[HSE06+D3] ordered SbSeBr0.5Cl0.5 [Pm, monoclinic]: density ρ = 4.843 g/cm³, mean nearest-neighbour distance = 2.796 Å, average nearest-neighbor distance around Cl (CN = 3) = 2.855 Å, average nearest-neighbor distance around Br (CN = 3) = 2.993 Å
[SOGGA11-X] Co2SbAsSe2 [P21, monoclinic], with the lattice vectors of Co2SbAsS2: theoretical energy gap = 3.13 eV
[DFT-LDA] ordered Cs0.5K0.5SbS0.5Se1.5 [P1, triclinic]: volume = 32.7 Å³/atom
[r2SCAN meta-GGA] InNbO4 [Pnc2, orthorhombic], (001) in-plane biaxial strain of -1.2%: lowest optical phonon frequency at Γ (imaginary shown as negative) = 129.3 cm^-1, mean electronic dielectric constant ε∞ = 4.785, isotropically averaged refractive index n(λ → ∞) = 2.187
[PBEsol+D3(BJ)] Cu2POF5 [Imm2, orthorhombic] (remark: doubtful: it includes the strain energy of another functional's geometry): ΔHf = -1.61 eV/atom
[HSE06 hybrid DFT] Ti6Ga2C [P4/mmm, tetragonal] (remark: without LO-TO splitting): top zone-centre optical mode = 722 cm^-1
[PET-OMAD-S (machine-learned potential)] Mg4AlSn [P4/mmm]: incompressibility = 40 GPa
[PBEsol+SOC] Ce2TiAlO6 [R-3, rhombohedral]: largest atomic spin magnetic moment = 0.994 μB, largest absolute orbital contribution to an atom's magnetic moment = 0.854 μB